DFT results

Crystal & System & Functional & Weight of C-centered 2p orbitals in the vertical-ionization hole orbital [%] & Weight of Hf-centered 5d orbitals in the vertical-ionization hole orbital [%] & Weight of H-centered 1s orbitals in the vertical-ionization hole orbital [%] & Weight of Cl-centered 3p orbitals in the vertical-ionization hole orbital [%] & rms radius of the hole orbital for vertical ionization [Å] \\
\hline
gaseous HfCl3(dmp) & name: trichloro(3-dimethylaminopropyl)hafnium & ωB97M-V//ωB97X-D3(BJ) & 63 & 14 & 7 & 6 & 1.7 \\